Simulation summary

- CrMn3Ni2 (space group Amm2): MACE-MPA-0 (machine-learned potential) (remark: doubtful: the cell and its end members may not have kept one structure) energy of mixing from CrNi5 and CrMn5 in the Amm2 structure 0.461 meV/atom